1. Ag4AuIn3 in P2/m: PET-OMat-S (machine-learned potential) bulk modulus 67 GPa
2. CaLaMg in I4mm: PBEsol bulk modulus 27 GPa
3. Hg3ZnS4 in Amm2: MACE-MPA-0 (machine-learned potential) bulk modulus 52 GPa
4. Ag2MgGeSe3Te in Cm: PET-OMat-S (machine-learned potential) bulk modulus 42 GPa